DFT results

Compound; Symmetry; Method; Energy of mixing from GaP and GaSb in the F-43m structure [meV/atom]
Ga4Sb3P; P-43m, No. 215; r²SCAN; 53.36